DFT results

r2SCAN-D4//ωB97X-D3(BJ) predicts that the gas-phase DEA reaction SnFI2 + e⁻ → SnFI + I⁻ (remark: not checked against measurements) has a thermochemical onset at 0 K of -1.99 eV.
B2GP-PLYP-D3(BJ)//ωB97X-D3(BJ) predicts that the gas-phase dissociative ionization e⁻ + Sb(SiMe3) → Sb + SiMe3⁺ + 2 e⁻ (remark: not checked against measurements) has a thermochemical onset at 0 K of 8.49 eV.
r2SCAN-D4//ωB97X-D3(BJ) gives the gas-phase dissociative ionization e⁻ + InMe3(NHMe2) → InMe2(NHMe2)⁺ + CH3 + 2 e⁻ (remark: not checked against measurements) a thermochemical onset at 0 K of 7.56 eV.
ωB97M-V//ωB97X-D3(BJ) gives the reaction SbHBr2(g) + e⁻ → SbBr2⁺(g) + H(g) + 2e⁻ (remark: not checked against measurements) a thermochemical onset at 0 K of 10.69 eV.